First-principles data

RhLa₃Te₂ [I4/mmm]; PET-OMat-S (machine-learned potential); softest optical mode frequency at q = 0 (negative if unstable): 43.12 cm⁻¹
GaMnPdBa [R3m]; SevenNet-0 (machine-learned potential); softest optical mode frequency at q = 0 (negative if unstable): 55.14 cm⁻¹
AlB2-type TaB2 [P6/mmm]; DFT (PBEsol); softest optical mode frequency at q = 0 (negative if unstable): 411.4 cm⁻¹
ScTiPbN [P-3m1]; PET-MAD-S 1.6 (machine-learned potential); softest optical mode frequency at q = 0 (negative if unstable): 42.34 cm⁻¹
ordered Cd₀.₅Hg₀.₅BeS₂ [I4̄2m]; PET-OMat-S (machine-learned potential); softest optical mode frequency at q = 0 (negative if unstable): 65.98 cm⁻¹
CuAgPtCo [Pmm2]; HSE06 hybrid DFT; softest optical mode frequency at q = 0 (negative if unstable): 68.14 cm⁻¹
AlAg₆Li [P4/mmm]; DFT (PBEsol); softest optical mode frequency at q = 0 (negative if unstable): 33.15 cm⁻¹
KHBr₂ [R3̄m]; HISS; softest optical mode frequency at q = 0 (negative if unstable): -64.97 cm⁻¹